Simulation summary

With r²SCAN+rVV10 shifted to the HSE06 gap, we obtain for trigonal YGdRb2Se4 (#164) a n_⊥c (λ = 589 nm) of 2.46 and a n_c(589 nm) of 2.32.
With r²SCAN+U shifted to the HSE06 gap, we obtain for monoclinic WNbO5 (#15) a n_c(589 nm) of 2.54, a refractive index along the b axis at 589 nm of 2.71 and a n(589 nm) for E ⊥ bc of 3.15.
With r²SCAN+rVV10 shifted to the HSE06 gap, we obtain for rhombohedral Ba8As3PBr4 (#166) a n_⊥c (λ = 589 nm) of 2.73 and a n_c(589 nm) of 2.70.
With r²SCAN+rVV10 shifted to the HSE06 gap, we obtain for orthorhombic MgI2·8H2O (#64) a refractive index along the a axis at 589 nm of 1.62, a refractive index along the b axis at 589 nm of 1.66 and a n_c(589 nm) of 1.63.
Calculations on orthorhombic MgCeRbTe3 (#63) with r²SCAN+rVV10 shifted to the HSE06 gap yield a refractive index along the a axis at 589 nm of 2.38, a refractive index along the b axis at 589 nm of 2.25 and a n_c(589 nm) of 2.34.
Calculations on orthorhombic ZnMg2Se2S (#36) with r²SCAN shifted to the HSE06 gap yield a refractive index along the a axis at 589 nm of 2.24, a refractive index along the b axis at 589 nm of 2.23 and a n_c(589 nm) of 2.25.
Calculations on monoclinic MnBO3 (#15) with r²SCAN+U shifted to the HSE06 gap yield a refractive index for 589 nm light polarised at an angle of 22° to the a-axis of 2.06, a refractive index along the b axis at 589 nm of 2.45 and a 589 nm refractive index for polarization 54° off the c-axis of 2.55.
With r²SCAN+U shifted to the HSE06 gap, we obtain for trigonal UInRbCl6 (#163) a n_⊥c (λ = 589 nm) of 1.76 and a n_c(589 nm) of 1.70.
Calculations on tetragonal Tl4RbF5 (#87) with r²SCAN shifted to the HSE06 gap yield a n_⊥c (λ = 589 nm) of 2.00 and a n_c(589 nm) of 2.01.
With r²SCAN shifted to the HSE06 gap, we obtain for monoclinic ZrGaLaO5 (#15) a 589 nm refractive index for polarization 27° off the c-axis of 1.94, a refractive index for 589 nm light polarised at an angle of 50° to the a-axis of 1.98 and a refractive index along the b axis at 589 nm of 2.00.
With r²SCAN shifted to the HSE06 gap, we obtain for rhombohedral Zn2Cd2KAs2P (#166) a n_⊥c (λ = 589 nm) of 3.98 and a n_c(589 nm) of 3.64.
Calculations on orthorhombic LaBaLiTe3 (#63) with r²SCAN+rVV10 shifted to the HSE06 gap yield a refractive index along the a axis at 589 nm of 3.02, a refractive index along the b axis at 589 nm of 2.86 and a n_c(589 nm) of 2.89.